crystal; theory; shortest bond from adsorbate C to surface Cu [Å]; shortest bond from adsorbate N to surface Cu [Å]; C-N bond length within the adsorbate [Å]; N-N bond length within the adsorbate [Å]
CH2N(CH2)NH2 on Cu(111); rev-vdW-DF2; 2.08; 2.13; 1.42; 1.43